Computed values

Compound  System  Theory  Remark  Result
the Ti-terminated rock-salt TiN(111) / MnP-type NiSi(010) junction  listed from the bottom up, matched at 15:4 surface cells, strained by up to 3%, each crystal's close-packed rows turned from the last one's by 6°  PBEsol + Landauer transport  the same calculation in r2SCAN missed its lab check on sharp joins of pure metals; an idealized interface  specific resistance 2.11 fΩ m²; mean electron reflection probability (incident from the lower TiN) 77.1 %; mean electron reflection probability (incident from the upper NiSi) 49.1 %; Landauer conductance per area 0.2985 ×10¹⁵ S/m²
fcc Au bicrystal boundary of Σ3 asymmetric tilt type, (110)∥(114), tilt axis [1-10]  -  PBEsol + spin-orbit coupling + Landauer transport  the same calculation in r2SCAN missed its lab check  specific resistance 0.165 fΩ m²; mean electron reflection probability (incident from the (110) grain) 13.8 %; mean electron reflection probability (incident from the (114) grain) 11.8 %; Landauer conductance per area 0.7745 ×10¹⁵ S/m²
bcc Mo(110)/Ta-terminated NaCl-type TaN(111) (3 atomic layers)/bcc Mo(110) stack  listed from the bottom up, matched at 6:5:6 surface cells, strained by up to 0.9%, each crystal's close-packed rows turned from the last one's by 19° then 19°  LAK + Landauer transport  the same calculation in r2SCAN missed its lab check on sharp joins of pure metals; an idealized interface  specific resistance 1.73 fΩ m²; mean electron reflection probability 65.8 %; Landauer conductance per area 0.3802 ×10¹⁵ S/m²
the (121) twin boundary in MnP-type NiSi  -  r2SCAN + Landauer transport  this method missed its lab check on pure metals' clean boundaries  specific resistance 1.66 fΩ m²; mean electron reflection probability 49.7 %; Landauer conductance per area 0.2986 ×10¹⁵ S/m²
junction of one Al-terminated and one Al2-terminated θ-CuAl2(110) electrode separated by a layer of Cl with an areal density of 3.3 atoms nm⁻²  listed from the bottom up, close-packed rows parallel  r2SCAN + Landauer transport  this method missed its lab check on sharp joins of pure metals; an idealized interface; may not be converged; a lower structure may exist  specific resistance 1.43 fΩ m²; mean electron reflection probability 56.2 %; Landauer conductance per area 0.3925 ×10¹⁵ S/m²
asymmetric 44.4° grain boundary (1 -11 5)/(-1 -1 1) (Σ21) in fcc Rh  -  LAK + Landauer transport  the same calculation in r2SCAN missed its lab check  specific resistance 0.427 fΩ m²; mean electron reflection probability (incident from the (1 -11 5) grain) 51.1 %; mean electron reflection probability (incident from the (-1 -1 1) grain) 48.0 %; Landauer conductance per area 1.161 ×10¹⁵ S/m²
Σ25 (430)[001] symmetric tilt grain boundary in fcc Cu  -  LAK + Landauer transport  the same calculation in r2SCAN missed its lab check  specific resistance 0.0810 fΩ m²; mean electron reflection probability 8.62 %; Landauer conductance per area 1.065 ×10¹⁵ S/m²
the Ta-terminated rock-salt TaN(111) / Al-terminated θ-CuAl2(110) junction  listed from the bottom up, matched at 7:3 surface cells, strained by up to 1.6%, each crystal's close-packed rows turned from the last one's by 17°  LAK + Landauer transport  the same calculation in r2SCAN missed its lab check on sharp joins of pure metals; an idealized interface; may not be converged; a lower structure may exist  specific resistance 2.63 fΩ m²; mean electron reflection probability (incident from the lower TaN) 82.8 %; mean electron reflection probability (incident from the upper CuAl2) 67.5 %; Landauer conductance per area 0.2857 ×10¹⁵ S/m²
Al-rich antiphase boundary on (1 0 0) with displacement vector 1/2[1 -1 0] in L12 Al3Lu  -  PBEsol + Landauer transport  the same calculation in r2SCAN missed its lab check on pure metals' clean boundaries  specific resistance 1.52 fΩ m²; mean electron reflection probability 47.8 %; Landauer conductance per area 0.3148 ×10¹⁵ S/m²
hcp Ru(0001) / Ta-terminated CuAl2-type Ta2Si(110) junction  listed from the bottom up, matched at 13:4 surface cells, strained by up to 1.8%, each crystal's close-packed rows turned from the last one's by 15°  PBEsol + spin-orbit coupling + Landauer transport  the same calculation in r2SCAN missed its lab check on sharp joins of pure metals; an idealized interface; may not be converged; a lower structure may exist  specific resistance 4.38 fΩ m²; mean electron reflection probability (incident from the lower Ru) 90.4 %; mean electron reflection probability (incident from the upper Ta2Si) 46.7 %; Landauer conductance per area 0.1567 ×10¹⁵ S/m²
the fcc Ir(111) / about 5 Å of melt-quenched TiN / fcc Ir(111) junction  the lowest in energy of 3 small samples, listed from the bottom up, close-packed rows parallel, the two leads aligned  r2SCAN + Landauer transport  this method missed its lab check on sharp joins of pure metals; a learned potential made the glass; the film has reacted with the leads  specific resistance 3.44 fΩ m²; mean electron reflection probability 86.8 %; Landauer conductance per area 0.2522 ×10¹⁵ S/m²
fcc Cu(111) / 4 atomic planes of bcc Ta(110) / hcp Ru(0001) junction  listed from the bottom up, matched at 25:18:22 surface cells, strained by up to 1.4%, each crystal's close-packed rows turned from the last one's by 10° then 5°  r2SCAN + Landauer transport  this method missed its lab check on sharp joins of pure metals; an idealized interface  specific resistance 1.85 fΩ m²; mean electron reflection probability (incident from the lower Cu) 65.4 %; mean electron reflection probability (incident from the upper Ru) 77.3 %; Landauer conductance per area 0.3853 ×10¹⁵ S/m²
Σ3 [1-10] (77-2)/(1 1 10) asymmetrical tilt grain boundary in bcc tungsten  -  PBEsol + Landauer transport  the same calculation in r2SCAN missed its lab check  specific resistance 1.48 fΩ m²; mean electron reflection probability (incident from the (77-2) grain) 56.4 %; mean electron reflection probability (incident from the (1 1 10) grain) 59.5 %; Landauer conductance per area 0.3914 ×10¹⁵ S/m²
Al-terminated θ-CuAl2(110) / 7 atomic planes of Ti-terminated rock-salt TiN(111) / Al-terminated θ-CuAl2(110) junction  listed from the bottom up, matched at 7:19:7 surface cells, strained by up to 1.8%, each crystal's close-packed rows turned from the last one's by 10° then 10°  r2SCAN + Landauer transport  this method missed its lab check on sharp joins of pure metals; an idealized interface; may not be converged  specific resistance 5.07 fΩ m²; mean electron reflection probability 82.1 %; Landauer conductance per area 0.1618 ×10¹⁵ S/m²
hcp Ru(0001) / Al2Mo-terminated R-3c Al5Mo(0001) junction  listed from the bottom up, matched at 3:1 surface cells, strained by up to 2.3%, close-packed rows parallel  r2SCAN + Landauer transport  this method missed its lab check on sharp joins of pure metals; an idealized interface; may not be converged  specific resistance 8.19 fΩ m²; mean electron reflection probability (incident from the lower Ru) 93.9 %; mean electron reflection probability (incident from the upper Al5Mo) 72.5 %; Landauer conductance per area 0.1015 ×10¹⁵ S/m²
the W-terminated WC-type WC(0001) / fcc Ir(111) junction  listed from the bottom up, matched at 12:13 surface cells, strained by up to 1.5%, each crystal's close-packed rows turned from the last one's by 16°  r2SCAN + Landauer transport  this method missed its lab check on sharp joins of pure metals; an idealized interface  specific resistance 5.57 fΩ m²; mean electron reflection probability (incident from the lower WC) 48.1 %; mean electron reflection probability (incident from the upper Ir) 93.1 %; Landauer conductance per area 0.1268 ×10¹⁵ S/m²
asymmetric 33.6° grain boundary (-2 -13 5)/(-3 -3 2) (Σ33) in fcc Ir  -  r2SCAN + Landauer transport  this method missed its lab check  specific resistance 0.686 fΩ m²; mean electron reflection probability (incident from the (-2 -13 5) grain) 58.9 %; mean electron reflection probability (incident from the (-3 -3 2) grain) 56.5 %; Landauer conductance per area 0.8408 ×10¹⁵ S/m²
Σ3 (112)[1-10] symmetric tilt grain boundary (coherent twin) in bcc Ta  -  PBEsol + Landauer transport  the same calculation in r2SCAN missed its lab check  specific resistance 0.346 fΩ m²; mean electron reflection probability 38.0 %; Landauer conductance per area 1.100 ×10¹⁵ S/m²
[1-210] symmetric tilt grain boundary with boundary plane (10-16) in hcp Os  -  r2SCAN + Landauer transport  this method missed its lab check; may not be converged  specific resistance 0.981 fΩ m²; mean electron reflection probability 59.2 %; Landauer conductance per area 0.6033 ×10¹⁵ S/m²
the (11-22)[1-100] symmetric tilt grain boundary in hcp Hf  -  PBEsol + spin-orbit coupling + Landauer transport  the same calculation in r2SCAN missed its lab check  specific resistance 3.10 fΩ m²; mean electron reflection probability 62.2 %; Landauer conductance per area 0.2007 ×10¹⁵ S/m²
Σ7 (0001) twist grain boundary in hcp Zr  -  LAK + Landauer transport  the same calculation in r2SCAN missed its lab check; may include another fault beside the boundary  specific resistance 2.33 fΩ m²; mean electron reflection probability 56.6 %; Landauer conductance per area 0.2426 ×10¹⁵ S/m²
the fcc Cu(111) / B20 CoSi(001) junction  listed from the bottom up, matched at 14:4 surface cells, strained by up to 0.5%, each crystal's close-packed rows turned from the last one's by 8°  r2SCAN + Landauer transport  this method missed its lab check on sharp joins of pure metals; an idealized interface; sensitive to the cell, as the crystal has few channels  specific resistance 40.1 fΩ m²; mean electron reflection probability (incident from the lower Cu) 98.1 %; mean electron reflection probability (incident from the upper CoSi) 68.8 %; Landauer conductance per area 0.02081 ×10¹⁵ S/m²
contact between two (001) faces of C54-phase TiSi2 with 11.9 interfacial carbon atoms per square nanometer  listed from the bottom up, close-packed rows parallel, with a the shortest axis and c the longest  LAK + Landauer transport  the same calculation in r2SCAN missed its lab check on sharp joins of pure metals; an idealized interface; a lower structure may exist  specific resistance 2.47 fΩ m²; mean electron reflection probability 57.3 %; Landauer conductance per area 0.2316 ×10¹⁵ S/m²
Σ15 (5-12)[11-2] symmetric tilt grain boundary in CsCl-type RuAl  -  LAK + Landauer transport  the same calculation in r2SCAN missed its lab check on pure metals' clean boundaries  specific resistance 0.994 fΩ m²; mean electron reflection probability 56.8 %; Landauer conductance per area 0.5720 ×10¹⁵ S/m²
the bcc Ta(110) / L12 Al3Sc(111) junction  listed from the bottom up, matched at 23:6 surface cells, strained by up to 1.9%, each crystal's close-packed rows turned from the last one's by 9°  PBEsol + Landauer transport  the same calculation in r2SCAN missed its lab check on sharp joins of pure metals; an idealized interface  specific resistance 1.39 fΩ m²; mean electron reflection probability (incident from the lower Ta) 77.9 %; mean electron reflection probability (incident from the upper Al3Sc) 29.6 %; Landauer conductance per area 0.3863 ×10¹⁵ S/m²
(433) TB in C11b MoSi2  -  PBEsol + Landauer transport  the same calculation in r2SCAN missed its lab check on pure metals' clean boundaries; sensitive to the cell, as the crystal has few channels  specific resistance 15.0 fΩ m²; mean electron reflection probability 66.3 %; Landauer conductance per area 0.04413 ×10¹⁵ S/m²
the hcp Ru(0001) / CsCl-type IrAl(110) junction  listed from the bottom up, matched at 10:5 surface cells, strained by up to 2.4%, close-packed rows parallel  PBEsol + Landauer transport  the same calculation in r2SCAN missed its lab check on sharp joins of pure metals; an idealized interface  specific resistance 5.97 fΩ m²; mean electron reflection probability (incident from the lower Ru) 92.3 %; mean electron reflection probability (incident from the upper IrAl) 60.8 %; Landauer conductance per area 0.1283 ×10¹⁵ S/m²
asymmetric 33.6° grain boundary (-2 -13 5)/(-3 -3 2) (Σ33) in bcc Nb  -  PBEsol + Landauer transport  the same calculation in r2SCAN missed its lab check; a form of nearly equal energy has another resistance  specific resistance 0.549 fΩ m²; mean electron reflection probability (incident from the (-2 -13 5) grain) 51.6 %; mean electron reflection probability (incident from the (-3 -3 2) grain) 50.7 %; Landauer conductance per area 0.9316 ×10¹⁵ S/m²
junction of (001)-oriented rock-salt ZrN with (111)-oriented face-centered cubic rhodium  listed from the bottom up, matched at 3:5 surface cells, strained by up to 1.2%, each crystal's close-packed rows turned from the last one's by 14°  PBEsol + Landauer transport  the same calculation in r2SCAN missed its lab check on sharp joins of pure metals; an idealized interface  specific resistance 7.05 fΩ m²; mean electron reflection probability (incident from the lower ZrN) 87.6 %; mean electron reflection probability (incident from the upper Rh) 94.1 %; Landauer conductance per area 0.1289 ×10¹⁵ S/m²
the fcc Ir(111) / C54 TiSi2(001) junction  listed from the bottom up, matched at 3:1 surface cells, strained by up to 0.7%, close-packed rows parallel, with a the shortest axis and c the longest  r2SCAN + Landauer transport  this method missed its lab check on sharp joins of pure metals; an idealized interface  specific resistance 1.47 fΩ m²; mean electron reflection probability (incident from the lower Ir) 80.0 %; mean electron reflection probability (incident from the upper TiSi2) 31.7 %; Landauer conductance per area 0.3794 ×10¹⁵ S/m²
the Σ7 (21-30) twin boundary in WC-type WC  -  PBEsol + Landauer transport  the same calculation in r2SCAN missed its lab check on pure metals' clean boundaries  specific resistance 12.5 fΩ m²; mean electron reflection probability 78.9 %; Landauer conductance per area 0.06325 ×10¹⁵ S/m²
fcc copper(111) / fcc iridium(111)  listed from the bottom up, matched at 16:13 surface cells, strained by up to 1.6%, each crystal's close-packed rows turned from the last one's by 14°  PBEsol + Landauer transport  the same calculation in r2SCAN missed its lab check; an idealized interface  specific resistance 0.572 fΩ m²; mean electron reflection probability (incident from the lower Cu) 30.4 %; mean electron reflection probability (incident from the upper Ir) 58.4 %; Landauer conductance per area 0.7767 ×10¹⁵ S/m²